First-principles data

Calculations on ZnPtSr (space group Pnma) with HSE03+SOC yield a calculated band gap of 0.00 eV.